Formula	Space group	System	Theory	Remark	Surface energy [J/m²]
orthorhombic CeSr₂O₄	#55	(010)-oriented surface	r2SCAN+rVV10	-	1.13
orthorhombic Cd₂MgTe₃	#44	(010)-oriented surface	r2SCAN+rVV10	-	0.37
Nb8Ru	I4/mmm	(110) surface	DFT-r2SCAN	-	2.34
rhombohedral Al₃RhZr₂	#166	(10-11)-oriented surface	DFT-r2SCAN	-	1.83
half-Heusler PtTiGe	-	(110)-oriented surface	DFT-r2SCAN	-	2.13
monoclinic Sn₂Mg₂As₃P	#5	(31-1)-oriented surface	DFT-r2SCAN	-	0.70
Ca3SbN	Pm-3m	(100) surface	DFT-r2SCAN	may be polar	1.04
orthorhombic PtY₂	#62	(001)-oriented surface	DFT-r2SCAN	-	1.03
tetragonal CdCu₂O₄	#88	(211)-oriented surface	r2SCAN+U	may be polar	1.35
Sr2GeS4	P21/m	(11-2) surface	DFT-r2SCAN	-	0.40
Al2SbAs	I-42d	(110) surface	r2SCAN+rVV10	-	0.84
monoclinic Ru₄U₂Y₃	#12	(20-3)-oriented surface	DFT-r2SCAN	-	1.26
tetragonal Al₂SiO₅	#141	(001)-oriented surface	DFT-r2SCAN	-	1.52
tetragonal Al₅Ni₂Zr	#139	(114)-oriented surface, no spin	r2SCAN+rVV10	-	1.96
orthorhombic Cu₂GeS₃	#44	(100)-oriented surface	DFT-r2SCAN	-	0.38
rhombohedral Zr₂AsSe	#160	(01-15)-oriented surface	DFT-r2SCAN	-	0.69
cubic Hg₃MgSe₄	#215	(100)-oriented surface	DFT-r2SCAN	may be polar	1.20
orthorhombic AuSc₃O	#74	(112)-oriented surface	DFT-r2SCAN	-	1.72
stannite CdCu₂GeS₄	-	(001)-oriented surface	DFT-r2SCAN	may be polar	1.13
cubic Au₃Tm₃Sb₄	#220	(110)-oriented surface	DFT-r2SCAN	may be polar	0.97
Li4HgBi3	P4/mmm	(104) surface	r2SCAN+rVV10	-	0.53
monoclinic RhNiLa₂O₆	#14	(11-3)-oriented surface	DFT-r2SCAN	-	1.35
Al2SbP	P-4m2	(113) surface	DFT-r2SCAN	-	0.79
Ta3W4	I4/mmm	(001) surface	DFT-r2SCAN	-	3.48